Calculated properties

PBE0-D3(BJ)/SMD//B3LYP-D4 gives Si-Si scission by OH⁻(aq) (Si model cluster: SiH₂(OH)-SiH(SiH₃)₂) (extra explicit H2O: 3, etchant: 1 mol/L, pathway: direct, no adduct) (remark: this method missed its lab check) a Gibbs energy of the reactant complex relative to the separated reactants (25 °C) of -18.2 kJ/mol, a Gibbs energy of the first transition state relative to the separated reactants (Si-O forms, Si-Si breaks and H transfer, 25 °C) of 53.8 kJ/mol, a Gibbs energy of the intermediate relative to the separated reactants (with the bond broken and a new group on the center, 25 °C) of -27.9 kJ/mol, a Gibbs energy of the second transition state relative to the separated reactants (H transfer, 25 °C) of -19.4 kJ/mol and a Gibbs energy of the product complex relative to the separated reactants (25 °C) of -76.2 kJ/mol.

ωB97M-V/C-PCM//B3LYP-D4 predicts that the aqueous cleavage of the Si-N bond of Si(OH)3-NHSiH3 (a cluster model of silicon nitride) by acetic acid (3 further explicit waters, etchant at 1 mol/L, associative path) (remark: this method missed its lab check) has a Gibbs energy of the reactant complex relative to the separated reactants (25 °C) of 16.6 kJ/mol, a Gibbs energy of the first transition state relative to the separated reactants (Si-O forms, 25 °C) of 55.4 kJ/mol, a Gibbs energy of the intermediate relative to the separated reactants (adduct, 25 °C) of 25.1 kJ/mol, a Gibbs energy of the second transition state relative to the separated reactants (Si-N breaks, 25 °C) of 38.2 kJ/mol and a Gibbs energy of the product complex relative to the separated reactants (25 °C) of 2.9 kJ/mol.

PBE0-D3(BJ)/SMD//B3LYP-D4 gives the aqueous cleavage of the Ge-F bond of [GeF5-F]²⁻ by OH⁻ (3 further explicit waters, etchant at 1 mol/L, dissociative path) (remark: this method missed its lab check; continuum solvation is poor at so high a charge) a Gibbs energy of the reactant complex relative to the separated reactants (25 °C) of 32.3 kJ/mol, a Gibbs energy of the intermediate relative to the separated reactants (with the bond broken and nothing in its place, 25 °C) of 129.0 kJ/mol and a Gibbs energy of the product complex relative to the separated reactants (25 °C) of 0.6 kJ/mol.

ωB97M-V/C-PCM//B3LYP-D4 gives the aqueous cleavage of the Ge-Si bond of Ge(SiH3)(OH)2-SiH3 (a cluster model of SiGe) by water (helped by HF) (3 further explicit waters, etchant at 1 mol/L, direct path with no adduct) (remark: this method missed its lab check) a Gibbs energy of the reactant complex relative to the separated reactants (25 °C) of 17.9 kJ/mol, a Gibbs energy of the transition state relative to the separated reactants (Ge-O forms, Ge-Si breaks and H transfer, 25 °C) of 165.9 kJ/mol and a Gibbs energy of the product complex relative to the separated reactants (25 °C) of -6.6 kJ/mol.

ωB97M-V/C-PCM//B3LYP-D4 gives the aqueous Ge(GeH₃)₂F–H + H2O reaction (Ge–H cleavage, germanium cluster model) (microsolvated by 3 additional waters, in pure water, associative channel) (remark: this method missed its lab check) a Gibbs energy of the reactant complex relative to the separated reactants (25 °C) of 22.1 kJ/mol, a Gibbs energy of the intermediate relative to the separated reactants (adduct, 25 °C) of 16.3 kJ/mol, a Gibbs energy of the second transition state relative to the separated reactants (Ge-H breaks and 4 H transfers, 25 °C) of 148.2 kJ/mol and a Gibbs energy of the product complex relative to the separated reactants (25 °C) of 9.2 kJ/mol.

r2SCAN-D4/SMD//B3LYP-D4 predicts that the rupture of the Si–N linkage upon OH⁻ attack on Si(NHSiH₃)₃–NH₂ (a molecular model of silicon nitride) in aqueous media (extra explicit waters: 3, etchant: 1 M, mechanism: associative) (remark: this method missed its lab check) has a Gibbs energy of the reactant complex relative to the separated reactants (25 °C) of 23.7 kJ/mol, a Gibbs energy of the first transition state relative to the separated reactants (Si-O forms, 25 °C) of 50.5 kJ/mol, a Gibbs energy of the first intermediate relative to the separated reactants (adduct, 25 °C) of 27.9 kJ/mol, a Gibbs energy of the second transition state relative to the separated reactants (H transfer, 25 °C) of 22.3 kJ/mol, a Gibbs energy of the second intermediate relative to the separated reactants (adduct, 25 °C) of 8.0 kJ/mol and a Gibbs energy of the product complex relative to the separated reactants (25 °C) of -55.2 kJ/mol.

PBE0-D3(BJ)/SMD//B3LYP-D4 gives hydrolytic cleavage of the boron–oxygen bond of the B₂O₃ model compound B(OH)₂-OB(OH)₂ facilitated by aqueous H₃PO₄ (extra explicit waters: 3, etchant: 1 M, mechanism: associative) (remark: this method missed its lab check) a Gibbs energy of the reactant complex relative to the separated reactants (25 °C) of 13.3 kJ/mol, a Gibbs energy of the first transition state relative to the separated reactants (B-O forms, 25 °C) of 44.2 kJ/mol, a Gibbs energy of the intermediate relative to the separated reactants (adduct, 25 °C) of 31.6 kJ/mol, a Gibbs energy of the second transition state relative to the separated reactants (B-O breaks and 2 H transfers, 25 °C) of 35.1 kJ/mol and a Gibbs energy of the product complex relative to the separated reactants (25 °C) of 6.8 kJ/mol.

ωB97M-V/C-PCM//B3LYP-D4 gives the breaking of the Ge-Si bond in a cluster model of SiGe, GeH(GeH₃)(SiH₃)-SiH₃, on reaction with F⁻ in the aqueous phase (extra explicit H2O: 3, etchant: 1 mol/L, pathway: direct, no adduct) (remark: this method missed its lab check) a Gibbs energy of the reactant complex relative to the separated reactants (25 °C) of 45.8 kJ/mol, a Gibbs energy of the first intermediate relative to the separated reactants (with the bond broken and a new group on the center, 25 °C) of 165.3 kJ/mol, a Gibbs energy of the second intermediate relative to the separated reactants (with the bond broken and a new group on the center, 25 °C) of 165.9 kJ/mol, a Gibbs energy of the third transition state relative to the separated reactants (H transfer, 25 °C) of 172.2 kJ/mol and a Gibbs energy of the product complex relative to the separated reactants (25 °C) of 62.1 kJ/mol.

LC-ωPBE-D3(BJ)/SMD//B3LYP-D4 predicts that Si-N bond breaking by OH⁻(aq) in SiCN modeled as a Si(OH)₃-N(CH₃)₂ cluster (extra explicit waters: 3, etchant: 1 M, mechanism: associative) (remark: this method missed its lab check) has a Gibbs energy of the reactant complex relative to the separated reactants (25 °C) of -3.6 kJ/mol, a Gibbs energy of the first transition state relative to the separated reactants (Si-O forms and 2 H transfers, 25 °C) of 47.0 kJ/mol, a Gibbs energy of the intermediate relative to the separated reactants (adduct, 25 °C) of -14.8 kJ/mol, a Gibbs energy of the second transition state relative to the separated reactants (Si-N breaks, 25 °C) of -9.9 kJ/mol and a Gibbs energy of the product complex relative to the separated reactants (25 °C) of -53.9 kJ/mol.

LC-ωPBE-D3(BJ)/SMD//B3LYP-D4 gives neutral Ge–Si bond hydrolysis in GeH₃–SiH₃ (SiGe cluster model) in water (3 additional explicit water molecules, pure water, direct pathway without an adduct) (remark: this method missed its lab check) a Gibbs energy of the reactant complex relative to the separated reactants (25 °C) of 21.0 kJ/mol, a Gibbs energy of the first transition state relative to the separated reactants (Ge-O forms and Ge-Si breaks, 25 °C) of 207.3 kJ/mol, a Gibbs energy of the intermediate relative to the separated reactants (with the bond broken and a new group on the center, 25 °C) of 188.3 kJ/mol and a Gibbs energy of the product complex relative to the separated reactants (25 °C) of 20.6 kJ/mol.

LC-ωPBE-D3(BJ)/SMD//B3LYP-D4 gives the aqueous cleavage of the B-N bond of B(OH)2-NHBH2 (a cluster model of boron nitride) by acid hydrolysis with H3O⁺ (extra explicit waters: 3, etchant: 1 M, mechanism: associative) (remark: this method missed its lab check; probably too high, as the hydronium must stay beside the bond) a Gibbs energy of the reactant complex relative to the separated reactants (25 °C) of 35.1 kJ/mol, a Gibbs energy of the first transition state relative to the separated reactants (B-O forms, 25 °C) of 72.2 kJ/mol, a Gibbs energy of the first intermediate relative to the separated reactants (adduct, 25 °C) of 68.7 kJ/mol, a Gibbs energy of the second transition state relative to the separated reactants (H transfer, 25 °C) of 99.8 kJ/mol, a Gibbs energy of the second intermediate relative to the separated reactants (adduct, 25 °C) of 68.1 kJ/mol and a Gibbs energy of the product complex relative to the separated reactants (25 °C) of 6.2 kJ/mol.

LC-ωPBE-D3(BJ)/SMD//B3LYP-D4 gives aqueous F⁻ attack on cluster-modeled low-k organosilicate (Si(CH₃)₂(OH)-OSi(OH)₃) with Si-O bond rupture (extra explicit H2O: 3, etchant: 1 mol/L, pathway: direct, no adduct) (remark: this method missed its lab check) a Gibbs energy of the reactant complex relative to the separated reactants (25 °C) of 9.2 kJ/mol, a Gibbs energy of the transition state relative to the separated reactants (Si-F forms and Si-O breaks, 25 °C) of 114.4 kJ/mol and a Gibbs energy of the product complex relative to the separated reactants (25 °C) of 40.1 kJ/mol.